formula; symmetry; case; theory; remark; surface energy γ [J m⁻²]
chalcopyrite silver indium telluride(100) surface; -; -; r²SCAN+rVV10; perhaps lowered by a distortion; 0.5
V3CrCoB4; Cm; (20-1) surface, no spin; r²SCAN; -; 3.9
Ga2O2NCl5(1-11) surface; #2; -; r²SCAN+rVV10; -; 0.1
mercury titanate(11-23) surface; #148; -; r²SCAN; -; 0.7
Ga3GeO6(321) surface; #206; -; r²SCAN; perhaps lowered by a distortion; 0.1
LaIrSb3(111) surface; #57; -; r²SCAN; -; 0.9
thoreaulite (SnTa2O6); -; (100) facet; r²SCAN; -; 0.5
CaTi2O5(001) surface; #63; -; r²SCAN; -; 0.9